non-polar orthorhombic HfO2 (space group Pbcn) doped with 6.25 cat.% Sn, zero pressure, one Hf30Sn2O64 SQS | r2SCAN+rVV10 (remark: not checked against measurements) | shortest edge of the pseudocubic cell: 4.895 Å | middle edge of the pseudocubic cell: 5.203 Å | longest edge of the pseudocubic cell: 5.711 Å
Be-doped m-Hf0.5Zr0.5O2 (P21/c), 3.12 cat% Be, with 1.56% compensating O vacancies, Zr16Hf15BeO63 SQS supercell, one configuration, matched to the polar phase's (111) plane at +2% biaxial strain, own lowest-energy orientation | r²SCAN (remark: not checked against measurements) | shortest edge of the pseudocubic cell: 4.968 Å | middle edge of the pseudocubic cell: 5.139 Å | longest edge of the pseudocubic cell: 5.326 Å
dual cation-doped m-ZrO2 (P21/c) with Y on 12.5% and Ge on 6.25% of cation sites and charge-compensating vacancies on 3.12% of O sites, zero pressure, one Zr26Y4Ge2O62 SQS | LDA (remark: not checked against measurements) | shortest edge of the pseudocubic cell: 5.113 Å | middle edge of the pseudocubic cell: 5.144 Å | longest edge of the pseudocubic cell: 5.306 Å
antipolar orthorhombic (Pbca) HfO2 with Yb on 18.8% of the cation sites and compensating vacancies on 4.69% of the O sites, stress-free, one quasi-random Hf26Yb6O61 cell | r²SCAN (remark: not checked against measurements; the antipolar phase is strongly distorted) | shortest edge of the pseudocubic cell: 5.078 Å | middle edge of the pseudocubic cell: 5.123 Å | longest edge of the pseudocubic cell: 5.207 Å
non-polar orthorhombic (Pbcn) HfO2 with Sr on 3.12% of the cation sites and compensating vacancies on 1.56% of the O sites, clamped to the polar phase's (001) plane at -2% biaxial strain, in its own lowest orientation, one quasi-random Hf31SrO63 cell | r2SCAN+rVV10 (remark: not checked against measurements) | shortest edge of the pseudocubic cell: 4.922 Å | middle edge of the pseudocubic cell: 5.138 Å | longest edge of the pseudocubic cell: 5.684 Å
t-phase ZrO2 (space group P42/nmc) with 12.5 cation% Ti, Zr28Ti4O64 SQS supercell, one configuration, matched to the polar phase's (001) plane at 0% biaxial strain, own lowest-energy orientation | LDA (remark: not checked against measurements) | shortest edge of the pseudocubic cell: 4.971 Å | middle edge of the pseudocubic cell: 5.020 Å | longest edge of the pseudocubic cell: 5.186 Å
monoclinic (P21/c) ZrO2 with Co on 6.25% of the cation sites and compensating vacancies on 3.12% of the O sites, stress-free, one quasi-random Zr30Co2O62 cell | HSE (remark: not checked against measurements) | shortest edge of the pseudocubic cell: 5.156 Å | middle edge of the pseudocubic cell: 5.184 Å | longest edge of the pseudocubic cell: 5.316 Å
antipolar o-ZrO2 (Pbca) containing 3.12% Gd and 3.12% Sc on a cation basis plus compensating V_O on 1.56% of the O sublattice, zero pressure, one Zr30GdScO63 SQS | r2SCAN+rVV10 (remark: not checked against measurements) | shortest edge of the pseudocubic cell: 5.039 Å | middle edge of the pseudocubic cell: 5.104 Å | longest edge of the pseudocubic cell: 5.264 Å
non-polar orthorhombic (Pbcn) HfO2 with Al on 12.5% of the cation sites and compensating vacancies on 3.12% of the O sites, with the dopants filling adjacent cation planes in turn, normal to the polar phase's a axis, stress-free, Hf28Al4O62 cell | r2SCAN+rVV10 (remark: not checked against measurements) | shortest edge of the pseudocubic cell: 4.879 Å | middle edge of the pseudocubic cell: 5.149 Å | longest edge of the pseudocubic cell: 5.597 Å
Mg-doped polar orthorhombic Hf0.5Zr0.5O2 (Pca2₁) with Mg on 3.12% of cation sites and charge-compensating vacancies on 1.56% of O sites, Zr16Hf15MgO63 SQS supercell, one configuration, matched to the polar phase's (001) plane at -3% biaxial strain, own lowest-energy orientation | r²SCAN (remark: not checked against measurements) | shortest edge of the pseudocubic cell: 4.898 Å | middle edge of the pseudocubic cell: 5.100 Å | longest edge of the pseudocubic cell: 5.316 Å
cerium-doped HfO2, monoclinic P21/c polymorph, 9.38% cation-site doping, zero pressure, one Hf29Ce3O64 SQS | r2SCAN+rVV10 | shortest edge of the pseudocubic cell: 5.139 Å | middle edge of the pseudocubic cell: 5.215 Å | longest edge of the pseudocubic cell: 5.300 Å
Lu-doped, O-deficient tetragonal Hf0.5Zr0.5O2 (P42/nmc) with Lu on 6.25% of cation sites and compensating vacancies on 1.56% of O sites, Hf15Zr15Lu2O63 SQS supercell, one configuration, matched to the polar phase's (111) plane at +2% biaxial strain, own lowest-energy orientation | r²SCAN (remark: not checked against measurements; the tetragonal cell is distorted, and is tetragonal only on average) | shortest edge of the pseudocubic cell: 5.129 Å | middle edge of the pseudocubic cell: 5.132 Å | longest edge of the pseudocubic cell: 5.225 Å
antipolar orthorhombic (Pbca) HfO2 doped with 6.25 cat.% Al, charge-compensated by oxygen vacancies on 1.56% of the O sites, Hf30Al2O63 SQS supercell, one configuration, matched to the polar phase's (111) plane at +1% biaxial strain, own lowest-energy orientation | r²SCAN (remark: not checked against measurements) | shortest edge of the pseudocubic cell: 5.022 Å | middle edge of the pseudocubic cell: 5.050 Å | longest edge of the pseudocubic cell: 5.236 Å
yttrium–silicon co-doped tetragonal ZrO2 (P42/nmc), on 12.5% and 6.25% of cation sites respectively, with 3.12% of O sites vacant as compensation, zero pressure, one Zr26Y4Si2O62 SQS | r²SCAN (remark: not checked against measurements; the tetragonal cell has distorted in this method) | shortest edge of the pseudocubic cell: 5.147 Å | middle edge of the pseudocubic cell: 5.153 Å | longest edge of the pseudocubic cell: 5.161 Å
monoclinic (P21/c) Hf0.5Zr0.5O2 with La on 6.25% of the cation sites and compensating vacancies on 1.56% of the O sites, clamped to the polar phase's (111) plane at +3% biaxial strain, in its own lowest orientation, one quasi-random Hf15Zr15La2O63 cell | r2SCAN+rVV10 (remark: not checked against measurements) | shortest edge of the pseudocubic cell: 5.019 Å | middle edge of the pseudocubic cell: 5.179 Å | longest edge of the pseudocubic cell: 5.362 Å
tetragonal (P42/nmc) ZrO2 with Ta on 3.12% of the cation sites and N on 1.56% of the anion sites, stress-free, one quasi-random Zr31TaO63N cell | LDA (remark: not checked against measurements) | shortest edge of the pseudocubic cell: 5.031 Å | middle edge of the pseudocubic cell: 5.031 Å | longest edge of the pseudocubic cell: 5.110 Å
tetragonal (P42/nmc) ZrO2 with Y on 6.25% of the cation sites and compensating vacancies on 1.56% of the O sites, clamped to the polar phase's (111) plane at 0% biaxial strain, in its own lowest orientation, one quasi-random Zr30Y2O63 cell | GGA-PBEsol (remark: not checked against measurements) | shortest edge of the pseudocubic cell: 5.082 Å | middle edge of the pseudocubic cell: 5.093 Å | longest edge of the pseudocubic cell: 5.181 Å
antipolar orthorhombic (Pbca) Hf0.5Zr0.5O2 doped with 12.5 cat.% Sm, charge-compensated by oxygen vacancies on 3.12% of the O sites, zero pressure, one Hf14Zr14Sm4O62 SQS | r2SCAN+rVV10 (remark: not checked against measurements) | shortest edge of the pseudocubic cell: 5.079 Å | middle edge of the pseudocubic cell: 5.142 Å | longest edge of the pseudocubic cell: 5.274 Å
tetragonal (P42/nmc) Hf0.5Zr0.5O2 with Gd on 6.25% of the cation sites and compensating vacancies on 1.56% of the O sites, clamped to the polar phase's (001) plane at +2% biaxial strain, in its own lowest orientation, one quasi-random Hf15Zr15Gd2O63 cell | r2SCAN+rVV10 (remark: not checked against measurements; the tetragonal cell is distorted, and is tetragonal only on average) | shortest edge of the pseudocubic cell: 5.156 Å | middle edge of the pseudocubic cell: 5.159 Å | longest edge of the pseudocubic cell: 5.374 Å
Co-doped, O-deficient tetragonal HfO2 (P42/nmc) with Co on 9.38% of cation sites and compensating vacancies on 4.69% of O sites, zero pressure, one Hf29Co3O61 SQS | r²SCAN (remark: not checked against measurements; the tetragonal cell is distorted, and is tetragonal only on average) | shortest edge of the pseudocubic cell: 5.075 Å | middle edge of the pseudocubic cell: 5.085 Å | longest edge of the pseudocubic cell: 5.108 Å
antipolar orthorhombic (Pbca) ZrO2 with Y on 12.5% of the cation sites and compensating vacancies on 3.12% of the O sites, with the dopants filling adjacent cation planes in turn, normal to the polar phase's a axis, Zr28Y4O62 cell at its equilibrium lattice parameters | r²SCAN | shortest edge of the pseudocubic cell: 5.106 Å | middle edge of the pseudocubic cell: 5.142 Å | longest edge of the pseudocubic cell: 5.275 Å
Sn-doped monoclinic Hf0.5Zr0.5O2 (P21/c) with 6.25% of cation sites doped and uncompensated O vacancies on 3.12% of O sites, zero pressure, one Hf15Zr15Sn2O62 SQS | r²SCAN (remark: not checked against measurements) | shortest edge of the pseudocubic cell: 5.111 Å | middle edge of the pseudocubic cell: 5.197 Å | longest edge of the pseudocubic cell: 5.319 Å
t-phase ZrO2 (space group P42/nmc) with 6.25 cation% Ge, Zr30Ge2O64 SQS supercell, one configuration, matched to the polar phase's (001) plane at -3% biaxial strain, own lowest-energy orientation | r²SCAN (remark: not checked against measurements) | shortest edge of the pseudocubic cell: 4.901 Å | middle edge of the pseudocubic cell: 5.159 Å | longest edge of the pseudocubic cell: 5.308 Å
t-phase HfO2 (space group P42/nmc) with 18.8 cation% Ti, zero pressure, one Hf26Ti6O64 SQS | r²SCAN (remark: not checked against measurements; the tetragonal cell is distorted, and is tetragonal only on average) | shortest edge of the pseudocubic cell: 5.028 Å | middle edge of the pseudocubic cell: 5.045 Å | longest edge of the pseudocubic cell: 5.266 Å